1. gaseous Al(dmap)3, dmap: 1-dimethylamino-2-propoxo: PBE0-D3(BJ) shortest Al–O bond distance between the central atom and a ligand 1.735 Å, maximum centre–ligand Al–O bond distance 1.770 Å, shortest Al–N bond distance between the central atom and a ligand 2.110 Å, maximum centre–ligand Al–N bond distance 4.043 Å, intrinsic atomic orbital charge on the central Al 1.24 e, Bader charge of the central Al atom 2.54 e
2. gaseous Al(thd)3, thd: 2,2,6,6-tetramethyl-3,5-heptanedionato: PBE0-D3(BJ) shortest Al–O bond distance between the central atom and a ligand 1.872 Å, maximum centre–ligand Al–O bond distance 1.878 Å, intrinsic atomic orbital charge on the central Al 1.29 e, Bader charge of the central Al atom 2.60 e
3. gaseous [Al(OiPr)3]2: PBE0-D3(BJ) shortest Al–O bond distance between the central atom and a ligand 1.699 Å, maximum centre–ligand Al–O bond distance 1.829 Å, intrinsic atomic orbital charge on the central Al 1.35 e, Bader charge of the central Al atom 2.55 e, intramolecular distance between the two central atoms 2.767 Å
4. gaseous Al(OMe)2⁻, singlet, anion of: dimethoxoaluminium: ωB97X-D3(BJ) distance from the Al centre to the nearest ligand O atom 1.781 Å, max. central atom-ligand distance d(Al-O) 1.803 Å, θ_O-Al-O 100 deg
5. rhombohedral Al<sub>2</sub>O<sub>3</sub> (R-3c), corundum-type structure, in tension along [10-1-1], other stresses relaxed: r2SCAN smallest aluminum–oxygen separation at maximum stress between atoms that were neighbours at zero strain 1.84 Å, longest Al-O distance at maximum stress among pairs that are neighbours in the undeformed lattice 2.27 Å